Computed values

We ran r2SCAN meta-GGA on PdAuIn₂ (space group No. 225) and found that its E_f is -0.3 eV per atom.
We ran r2SCAN+rVV10 on TiRuTe (space group F-43m) and found that its V/N is 19 Å³ per atom.
When Mg₅ZnO₆ (space group No. 155) ((0001) plane strained biaxially by -1%) is calculated with OFR2, the V/N is 11 Å³ per atom.
We ran DFT (PBEsol) on BaCa₂Y (space group No. 123) and found that its B0 is 19 GPa.